| Formula | Symmetry | Case | Theory | Result |
|---|---|---|---|---|
| Ag3InSr2 | Cm, No. 8 | - | r2SCAN | mass density 6.384 g/cc; average nearest-neighbour interatomic distance 3.001 Å; unit-cell edge length a 11.15 Å; lattice parameter b 4.919 Å; unit cell dimension c 7.874 Å; interaxial angle β in the conventional cell 132.3 degrees |
| zinc telluride (ZnTe) | P6422, No. 181 | +0.75% uniaxial strain along [0001] | LAK | E_strain 0.228 meV per atom; σ_uniaxial (tensile > 0) 0.628 GPa |